DFT results

crystal & space group & system & method & result \\
\hline
AgZr$_{2}$Al & No. 123 & - & r²SCAN & volume 19 Å³ per atom \\
AlPbO$_{3}$ & No. 162 & cell parameters taken from AlGeO$_{3}$ & vdW-DF-cx & theoretical band gap 1.3 eV \\
Ti2NbPt & Fm-3m & - & PBEsol & lowest optical phonon at the zone centre (negative if imaginary) 168.1 cm⁻¹; electron-phonon coupling constant λ 0.454; electrons' mean free path at 300 K 3.989 nm \\
ordered ZnS$_{0.8}$Se$_{0.2}$ & No. 44 & - & PET-OMat-S (machine-learned potential) & formation energy -0.8 eV per atom \\
rock-salt ZrN & - & (111)-plane biaxial strain: -0.8% & MACE-MPA-0 (machine-learned potential) & energy relative to the unstrained cell 1.961 meV/atom; mean in-plane stress, positive in tension -3.231 GPa \\
TiTa$_{2}$WN$_{4}$ & No. 156 & - & HSE06 & lowest optical phonon at the zone centre (negative if imaginary) 103.3 cm⁻¹ \\
Al$_{2}$BAs$_{3}$ & No. 119 & - & PBEsol & volume 20 Å³ per atom \\
Bi$_{3}$SbO$_{4}$F$_{4}$ & No. 8 & - & rVV10 & lowest optical phonon at the zone centre (negative if imaginary) 48.15 cm⁻¹ \\